Computed values

Task: estimate the vdW-DF-C09 result for monoclinic Na<sub>6</sub>Al<sub>2</sub>AsP<sub>3</sub> [Cm, No. 8].
Answer: alloy formation enthalpy from the Ibam parent compounds Na<sub>3</sub>AlAs<sub>2</sub> and Na<sub>3</sub>AlP<sub>2</sub> 0.769 meV/atom

Task: estimate the HSE06 result for trigonal In<sub>5</sub>GaP<sub>4</sub>As<sub>2</sub> [P3m1, No. 156] (remark: doubtful: it includes the strain energy of another functional's geometry).
Answer: formation energy -0.34 eV/atom

Q: What does r2SCAN give for orthorhombic TiRuW<sub>2</sub>N<sub>4</sub> [Amm2, No. 38]?
A: The V/N is 10.1 Å^3/atom.

Q: What does SCAN give for hexagonal CoZn<sub>2</sub>Al<sub>6</sub> [P-62m, No. 189]?
A: The V/N is 14.6 Å^3/atom.

Task: estimate the HSE12s result for trigonal Sn<sub>2</sub>SSe<sub>2</sub>Te [P3m1, No. 156].
Answer: calculated E<sub>g</sub> 0.00 eV

Task: estimate the r2SCAN result for hexagonal SrLiBi [P6<sub>3</sub>/mmc, No. 194].
Answer: formation energy -1.00 eV/atom

Q: What does PBEsol give for orthorhombic TiNbPtAl<sub>3</sub> [Amm2, No. 38]?
A: The density of states within about 0.2 eV of the Fermi energy is 0.574 states/eV per atom, the G<sub>H</sub> is 82.56 GPa, the Young's modulus (Voigt–Reuss–Hill average) is 210.3 GPa, the Poisson's ratio ν<sub>H</sub> in the Hill approximation is 0.274, the longitudinal sound velocity v<sub>l</sub> (polycrystalline) is 5.948 km/s and the polycrystalline shear wave velocity is 3.321 km/s.

Q: What does AK13 give for Ba2Sr2As2O [I4/mmm]?
A: The directionally averaged hole effective mass (harmonic mean) is 0.478 m0.